Calculated properties

O grain boundary diffusion along the Σ9 (221)[11̄0] symmetric tilt boundary in fcc Ag; DFT-r2SCAN (remark: this method missed its lab check); segregation energy relative to the most stable site in bulk Ag (negative = favourable): -0.66 eV